DFT results

| Crystal | Method | Remark | Result |
|---|---|---|---|
| Pb(111) on Ca-ended CaZrO3(010) (orthorhombic perovskite structure) | r2SCAN+rVV10 with HSE06 band edges | - | Φ_Bn 2.35 eV |
| F4̄3m BeSe(110)/F4̄3m ZnS(110) | r2SCAN+rVV10 with dielectric-dependent hybrid r2SCAN band edges | this method missed its lab check | electron barrier from the substrate into the film 0.36 eV |
| Im3̄m K(110)/P6₃/mmc InGaO₃(0001) | r2SCAN+rVV10 with HSE06 band edges | this method failed a lab check: a barrier's change between two metals on one substrate | Φ_Bn -0.28 eV; Φ_Bp 3.58 eV |
| crystalline Mo₃Zr/HfO₂ gate stack, with 7 O/nm² at the interface | r2SCAN | a learned potential made the glass; this method failed its lab check | effective gate work function φ_m,eff 4.109 eV |